We ran scalar-relativistic MP2 on a two-atom system of uncharged O and Bi in free space (lowest electronic state found, head-on collision, by centre-of-mass energy) (remark: not checked against measurements) and found that its distance of closest approach at 300 eV is 0.731 angstrom, its distance of closest approach at 1000 eV is 0.511 angstrom and its distance of closest approach at 3000 eV is 0.343 angstrom.
We ran transition-state theory on rev-vdW-DF2//r2SCAN+rVV10 on tetrakis(dimethylamido)hafnium adsorbed on a full inhibitor layer of hexafluoroacetylacetone (enol) (bound by Hhfac → C5HO2F6* + ½ H2; 2.0 per nm²), less one molecule per cell, on bare W(110) (1.48 nm² cell) (remark: not checked against measurements; with estimated vibrations) and found that its activation energy for molecular desorption from the Arrhenius equation at 250 °C is 1.25 eV, its log10[k_des,mol (s⁻¹)] at 150 °C is 8.8 and its log10[k_des,mol (s⁻¹)] at 250 °C is 11.6.